Calculated properties

crystal  symmetry  functional  calculated band gap [eV]
In3P3S4Sn4  R3m  DFT-HSE06  0.74
HgAs2 (mercury arsenide)  P-3m1  r2SCAN+D4  0.50
OSZr  R-3m  DFT-HSE06  3.27
AsCsKP2  Fmmm  DFT-HSE06  0.94